DFT results

compound & space group & system & method & result \\
\hline
InN$_{4}$ScY$_{2}$ & #12 & - & PET-OMat-S (machine-learned potential) & volume 13.5 Å³ per atom \\
Li2ZnGeTe4 & I-42m & - & DFT (r2SCAN) & formation energy -0.59 eV per atom \\
MoN$_{2}$Zr & #59 & - & DFT (r2SCAN) & density 8.117 g/cm³; mean distance to the nearest neighbour 2.208 Å; lattice constant a 3.142 Å; lattice constant b 4.408 Å; lattice constant c 6.357 Å; mean distance from the Mo site to its 6 nearest neighbours 2.217 Å \\
InPd$_{3}$ & #221 & +1.6% [110] uniaxial strain & WC & lowest optical phonon at the zone centre (negative if imaginary) 115.4 cm⁻¹ \\
IrZr$_{2}$ & #140 & +3% shear, axes [100] and [001] & PET-OMat-S (machine-learned potential) & lowest optical phonon at the zone centre (negative if imaginary) 90.05 cm⁻¹ \\
stannite-type CdCu$_{2}$SnTe$_{4}$ & - & - & hybrid DFT (HSE06) & calculated smallest direct gap 0.741 eV \\
BiIrTi$_{6}$ & #200 & (001) in-plane biaxial strain of +1.5%, no out-of-plane cell relaxation & DFT (r2SCAN) & lowest optical phonon at the zone centre (negative if imaginary) 90.09 cm⁻¹ \\
CdGa$_{3}$Sc$_{2}$ & #156 & - & optB88-vdW & density of states within about 0.2 eV of the Fermi level 0.471 states/eV per atom \\
BaCd$_{2}$F$_{6}$ & #71 & - & hybrid DFT (HSE06) & calculated smallest direct gap 5.889 eV \\
Cd$_{4}$MgS$_{2}$Se$_{3}$ & #5 & - & PET-OMAD-S+D3(BJ) (machine-learned potential) & bulk modulus 58 GPa \\
Al$_{3}$PdZr$_{2}$ & #166 & +3% [1$\bar{1}$00] uniaxial strain & DFT (PBEsol) & density of states within about 0.2 eV of the Fermi level 0.991 states/eV per atom; energy relative to the unstrained cell 9.009 meV/atom; uniaxial stress, positive in tension 5.573 GPa \\
Au$_{2}$LuO$_{6}$Sc & #10 & - & optB88-vdW & volume 13.7 Å³ per atom \\